Computed values

Q: What does LDA give for monoclinic Ca6SeS4 (space group C2/m, monoclinic) (remark: doubtful: it includes the strain energy of another functional's geometry)?
A: The ΔEf is -2.03 eV/atom.

Q: What does RPA@PBEsol give for Co2GaGe (space group Fm-3m) (remark: doubtful: it includes the strain energy of another functional's geometry)?
A: The ΔEf is -0.08 eV/atom.

Q: What does HSE06+D3(BJ) give for rhombohedral ordered Sc2S0.5Se1.5Te (space group R3m, rhombohedral)?
A: The ΔEf is -1.80 eV/atom.

Task: estimate the WC result for trigonal SrAl2C2 (space group P-3m1, trigonal).
Answer: ΔEf -0.18 eV/atom

Q: What does LDA give for tetragonal ordered In0.8Al0.2P0.2As0.8 (space group I-4m2, tetragonal) (remark: doubtful: it includes the strain energy of another functional's geometry)?
A: The ΔEf is -0.24 eV/atom.

Task: estimate the r2SCAN+D3(BJ)-ATM result for cubic AgBC4N4 (space group P-43m, cubic).
Answer: ΔEf 0.28 eV/atom

Q: What does PET-OMat-S (machine-learned potential) give for tetragonal MgNaAgSnS4 (space group I-4, tetragonal)?
A: The ΔEf is -0.77 eV/atom.

Q: What does PET-OMAD-S (machine-learned potential) give for monoclinic ordered Zn0.25Hg0.75S0.25Se0.25Te0.5 (space group Cm, monoclinic)?
A: The ΔEf is -0.24 eV/atom.

Task: estimate the MS1 result for tetragonal Sr2CaO2ClBr (space group I4mm, tetragonal).
Answer: ΔEf -2.66 eV/atom

Task: estimate the r2SCAN+rVV10 result for tetragonal Ti4V (space group I4/m, tetragonal).
Answer: ΔEf 0.10 eV/atom

Task: estimate the HSE06 result for trigonal GeVAsO6 (space group P312, trigonal).
Answer: ΔEf -1.49 eV/atom

Q: What does PBEsol give for Ca2BiIO6 (space group R3) (remark: doubtful: two programs disagree under PBEsol)?
A: The ΔEf is -1.74 eV/atom.

Task: estimate the r²SCAN result for cubic Rb2PoCl6 (space group Fm-3m, cubic).
Answer: ΔEf -1.57 eV/atom

Q: What does PBEsol+D3(BJ) give for Cs2SiAsP (space group Ima2)?
A: The ΔEf is -0.53 eV/atom.

Task: estimate the r2SCAN+SOC result for hexagonal NaGeSb (space group P63mc, hexagonal).
Answer: ΔEf -0.25 eV/atom

Task: estimate the PET-OMAD-S (machine-learned potential) result for NbPd2Al3 (space group P4/mmm).
Answer: ΔEf -0.68 eV/atom

Task: estimate the PBEsol result for trigonal MgYNi2Si2 (space group P-3m1, trigonal).
Answer: ΔEf -0.68 eV/atom

Q: What does PET-MAD-S 1.6 (machine-learned potential) give for Rb2NbSeCl5 (space group I4mm)?
A: The ΔEf is -1.79 eV/atom.

Q: What does optPBE-vdW give for trigonal Ga6NP2As3 (space group P3m1, trigonal)?
A: The ΔEf is -0.25 eV/atom.

Q: What does PET-OMat-S (machine-learned potential) give for Hg6S3Se2Te (space group P31m)?
A: The ΔEf is -0.14 eV/atom.

As measured, Ni2Si (Pnma) has a formation enthalpy of -33.5 kcal/mol (298 K, listed as formation energy).
Task: estimate the AM05 result for hexagonal Ni2Si (space group P-62m, hexagonal).
Answer: ΔEf -0.66 eV/atom

Q: What does PET-OMat-S (machine-learned potential) give for rhombohedral NiAgAl2 (space group R3m, rhombohedral)?
A: The ΔEf is -0.08 eV/atom.

Task: estimate the MACE-MPA-0 (machine-learned potential) result for rhombohedral SrPd2Ga (space group R-3m, rhombohedral).
Answer: ΔEf -0.70 eV/atom

Task: estimate the HSE06+D3(BJ) result for trigonal InPbS3 (space group P-31m, trigonal).
Answer: ΔEf -0.41 eV/atom